DFT results

We ran DFT (r2SCAN) on a neutral N vacancy defect in calcium nitride hydride in Fd3̄m, #227 (supercell size: 32 atoms) and found that its total spin magnetic moment of the cell is 1 μ_B and its largest single-site spin moment (m_max) is 0.031 μ_B.
We ran r²SCAN-L on Rh substituting for Ge in thortveitite-type indium germanate (site fraction 1/8) and found that its total spin magnetic moment of the cell is 1 μ_B and its largest single-site spin moment (m_max) is 0.572 μ_B.
When a neutral Se-on-Sn antisite (next to 4 S and 2 Se) in VSn3S6Se2 in Cm (24-atom cell) is calculated with r²SCAN+D3(BJ)-ATM, the total spin magnetic moment of the cell is 2 μ_B and the largest single-site spin moment (m_max) is 1.658 μ_B.
When Cr substituting for Bi in Y₂BiO₂ in I4/mmm, #139 (site fraction 1/5) is calculated with r²SCAN+rVV10, the total spin magnetic moment of the cell is 4.005 μ_B and the largest single-site spin moment (m_max) is 4.544 μ_B.
We ran DFT-PBEsol on a neutral Mg vacancy defect in KNaMg₂Bi₂ in P4mm, #99 (supercell size: 24 atoms) (remark: doubtful) and found that its total spin magnetic moment of the cell is 0.287 μ_B and its largest single-site spin moment (m_max) is 0.038 μ_B.
We ran optB86b-vdW on P substituting for O in ilmenite-type magnesium metagermanate (site fraction 1/24) and found that its total spin magnetic moment of the cell is 0.999 μ_B and its largest single-site spin moment (m_max) is 0.354 μ_B.
When Co substituting for Hf in tetragonal strontium hafnate in I4/mcm, #140 (site fraction 1/6) is calculated with TASK (remark: doubtful: the moment doesn't fit the electron count, so bands are partly filled on this k-mesh), the total spin magnetic moment of the cell is 4.875 μ_B and the largest single-site spin moment (m_max) is 3.390 μ_B.
We ran DFT (r2SCAN) on Ge substituting for Bi (14-fold site) in Sr₈Bi₄OF₂ in I4/mmm, #139 (site fraction 1/8) (remark: doubtful: the moment doesn't fit the electron count, so bands are partly filled on this k-mesh) and found that its total spin magnetic moment of the cell is 0.550 μ_B and its largest single-site spin moment (m_max) is 0.200 μ_B.